formula, symmetry, system, method, remark, result
cesium silicofluoride, #225, "B substitutional on Si, on 1 of 4 sublattice sites", DFT-LDA, -, net spin moment of the cell 1 μB; largest spin moment on one atom 0.174 μB
B1 Mg1 O3 Rb1, #198, "neutral vacant Rb site, 24-site supercell", WC, -, net spin moment of the cell 1 μB; largest spin moment on one atom 0.074 μB
calcium carbonate-IIIb, -, "neutral vacant Ca site (8-fold site), 40-site supercell", r2SCAN+D3(BJ)-ATM, -, net spin moment of the cell 2 μB; largest spin moment on one atom 0.198 μB
K2 Li2 S1 Se1, #99, "N substitutional on S, on 1 of 4 sublattice sites", rMS-RPBEl, -, net spin moment of the cell 0.999 μB; largest spin moment on one atom 0.536 μB
CsCaMnCl6, C2, "neutral Cl interstitial, 27-atom cell", GGA-PBEsol, -, net spin moment of the cell 11 μB; largest spin moment on one atom 3.537 μB
CuPbAsS3, Pmn21, "Cl substituting for S (site 3 of 4), 1 in 12", r2SCAN+rVV10, -, net spin moment of the cell 1 μB; largest spin moment on one atom 0.306 μB
Ba1 Cs2 S4 Th1, #10, "As substitutional on S (next to 1 Th), 12.5% As substitution", GGA-PBEsol, -, net spin moment of the cell 1 μB; largest spin moment on one atom 0.546 μB
Cr2Ti2NbN5, I4mm, "neutral N vacancy (next to 1 Cr, 4 Nb and 1 Ti), 50-atom cell", HSE, not the ground state; doubtful, net spin moment of the cell 26.25 μB
F2 Mn1 Sr2 Te2, #115, "Cr substitutional on Mn, on 1 of 4 sublattice sites", r²SCAN, -, net spin moment of the cell 1 μB; largest spin moment on one atom 4.419 μB
Hf2 S5 Se3 Zr2, #156, "P substitutional on S (site 5 of 5), on 1 of 15 sublattice sites", rVV10, doubtful, net spin moment of the cell 0.118 μB; largest spin moment on one atom 0.031 μB
Sc4Co3Zn, P4/mmm, "Al substituting for Zn, 1 in 4", r²SCAN, doubtful, net spin moment of the cell 3.73 μB
Ag2 Cd1 Ga2 S8 Zn3, #1, "Cl substitutional on S (site 2 of 8), on 1 of 16 sublattice sites", GGA-PBEsol, -, net spin moment of the cell 0.926 μB; largest spin moment on one atom 0.213 μB